{"formula": "1T-titanium ditelluride", "case": "strained +4.5% in shear between [1-100] and [0001]", "xc": "optB86b-vdW", "near-Fermi-level density of states (DOS, window half-width ≈ 0.2 eV) [states/eV per atom]": 0.500, "average v_F [10⁵ m/s]": 4.116, "energy relative to the unstrained structure [meV/atom]": 3.107, "shear stress component [GPa]": 0.775}
{"formula": "rhombohedral Ta2CoAl3", "sg": "#166", "xc": "DFT-PBEsol", "near-Fermi-level density of states (DOS, window half-width ≈ 0.2 eV) [states/eV per atom]": 0.788, "G_H [GPa]": 118.8, "Young's modulus (Voigt–Reuss–Hill average) [GPa]": 293.4, "stiffness matrix element C11 [GPa]": 332.1, "stiffness matrix element C12 [GPa]": 95.23, "stiffness matrix element C13 [GPa]": 113.5}
{"formula": "hexagonal ZrAgAl", "sg": "#187", "xc": "DFT (LDA)", "near-Fermi-level density of states (DOS, window half-width ≈ 0.2 eV) [states/eV per atom]": 0.723, "average v_F [10⁵ m/s]": 3.500}
{"formula": "orthorhombic Ta2WGe2Si4", "sg": "#21", "xc": "DFT-HSE06", "near-Fermi-level density of states (DOS, window half-width ≈ 0.2 eV) [states/eV per atom]": 0.150}